Calculated properties

TiVAu [P4/nmm]
functional: DFT (r2SCAN)
states at Fermi level with spin-orbit coupling: 1.04 per eV per atom

orthorhombic Ti5Au6Al [Immm]
functional: DFT (r2SCAN)
states at Fermi level with spin-orbit coupling: 0.59 per eV per atom